Pca2₁ HfO2 with 6.25% Ba on cation sites, compensated by vacancies on 3.12% of O sites, stress-free, one quasi-random Hf30Ba2O62 cell, single domain, axis 1 the long one and 3 along the polarization as counted from fluorite
functional: r2SCAN
remark: not checked against measurements
elastic constant C11: 337 GPa
elastic constant C22: 337 GPa
elastic constant C33: 352 GPa
elastic constant C23: 109 GPa
elastic constant C13: 96 GPa
elastic constant C12: 119 GPa

Pca2₁ ZrO2 with 18.8% Er on cation sites, compensated by vacancies on 4.69% of O sites, stress-free, one quasi-random Zr26Er6O61 cell, single domain, axis 1 the long one and 3 along the polarization as counted from fluorite
functional: r2SCAN
remark: not checked against measurements; the polar phase is strongly distorted; a more distorted form of the stress-free polar phase is lower
elastic constant C11: 299 GPa
elastic constant C22: 374 GPa
elastic constant C33: 379 GPa
elastic constant C23: 127 GPa
elastic constant C13: 96 GPa
elastic constant C12: 119 GPa

Pca2₁ Hf0.5Zr0.5O2 with 3.12% Ba on cation sites, compensated by vacancies on 1.56% of O sites, (001) film at +3% biaxial strain, one quasi-random Zr16Hf15BaO63 cell, single domain, axis 1 the long one and 3 along the polarization as counted from fluorite
functional: r2SCAN+rVV10
remark: not checked against measurements
elastic constant C11: 58 GPa
elastic constant C22: 296 GPa
elastic constant C33: 302 GPa
elastic constant C23: 75 GPa
elastic constant C13: 2 GPa
elastic constant C12: -22 GPa

wurtzite GaN with Mg on 16.7% of the cation sites and Si on 16.7% of the cation sites, (0001) film at +2% biaxial strain, one quasi-random Ga32Mg8Si8N48 cell, single domain
functional: r2SCAN
remark: not checked against measurements
elastic constant C11: 304 GPa
elastic constant C12: 97 GPa
elastic constant C13: 90 GPa
elastic constant C33: 317 GPa
elastic constant C44: 99 GPa

Pca2₁ HfO2 with 9.38% Be on cation sites, compensated by vacancies on 4.69% of O sites, stress-free, one quasi-random Hf29Be3O61 cell, single domain, axis 1 the long one and 3 along the polarization as counted from fluorite
functional: r2SCAN+rVV10
remark: not checked against measurements; the polar phase is strongly distorted; a more distorted form of the stress-free polar phase is lower
elastic constant C11: 338 GPa
elastic constant C22: 376 GPa
elastic constant C33: 376 GPa
elastic constant C23: 121 GPa
elastic constant C13: 113 GPa
elastic constant C12: 124 GPa

wurtzite AlN with Sc on 25% of the cation sites, with the dopants filling whole columns along c, stress-free, Al36Sc12N48 cell, single domain
functional: HSE06
elastic constant C11: 333 GPa
elastic constant C12: 151 GPa
elastic constant C13: 127 GPa
elastic constant C33: 258 GPa
elastic constant C44: 109 GPa

wurtzite AlN with Sc on 8.33% of the cation sites, (0001) film at -3% biaxial strain, one quasi-random Al44Sc4N48 cell, single domain
functional: PBEsol
remark: not checked against measurements
elastic constant C11: 396 GPa
elastic constant C12: 176 GPa
elastic constant C13: 123 GPa
elastic constant C33: 389 GPa
elastic constant C44: 89 GPa

wurtzite AlN with Ca on 33.3% of the cation sites and Ta on 16.7% of the cation sites, stress-free, one quasi-random Al24Ca16Ta8N48 cell, single domain
functional: r2SCAN+rVV10
remark: not checked against measurements
elastic constant C11: 196 GPa
elastic constant C12: 109 GPa
elastic constant C13: 93 GPa
elastic constant C33: 136 GPa
elastic constant C44: 70 GPa